DFT results

According to r2SCAN+U, InFeCsF₆ in C2, no. 5 has a mh* (∥ a) of 45 mₑ.
According to DFT (r2SCAN), YScRh in Pnma has a DOS at the Fermi level of 0.74 per eV per atom.
At the DFT (r2SCAN) level, Ca₂N₂Br in C2/c, no. 15 shows an average net Bader charge per Ca atom of 1.45 e, an average net Bader charge per N atom of -1.02 e and an average net Bader charge per Br atom of -0.85 e.
At the DFT (r2SCAN) level, RaSbO₂Br in Cmcm, no. 63 shows a Ra-site Vzz of -5.24 ×10²¹ V/m², an EFG asymmetry parameter η at the Ra site of 0.57, a Sb-site Vzz of -28.3 ×10²¹ V/m², an EFG asymmetry parameter η at the Sb site of 0.30, a Sb quadrupolar coupling magnitude of 372 MHz and a highest pure quadrupole resonance frequency of antimony of 110 MHz.